amorphous InGaZnO4, O atom (bonded to 1 In, 2 Ga and 1 Zn; 3.08 Å from the defect) at an O vacancy (charge 0; the missing O was bonded to 1 In, 1 Ga and 2 Zn; nearest metals In at 1.7 Å, Ga at 1.7 Å, Zn at 2.4 Å, Zn at 2.8 Å and In at 3.6 Å); r²SCAN (remark: not checked against measurements; a learned potential made the glass; with the core hole its sign may differ); initial-state O 1s binding-energy shift (relative to its element's mean in the defect-free film): 0.32 eV; initial-state O 1s binding-energy shift (relative to the same atom without the defect): -0.08 eV